Q: What does HSE06 give for the complex formed by substitutional nitrogen and substitutional platinum in diamond cubic silicon [Fd-3m] (charge 0, spin 1/2, about C1 symmetry, nucleus: Si with 4 Si at 2.35 to 2.36 Å, 5.98 Å from the atom with the most spin) (remark: this charge is never the stable one)?
A: The Voronoi atomic spin population ρ is 0.031 electrons, the atomic s spin population ρs (PAW sphere) is 0.003 electrons, the PAW-sphere p spin population of the atom is 0.012 electrons and the atomic d spin population ρd (PAW sphere) is 0.001 electrons.